DFT results

1. ZnHgS$_{2}$ (Pmn2$_{1}$): r2SCAN+D3(BJ)-ATM computed band gap 1.00 eV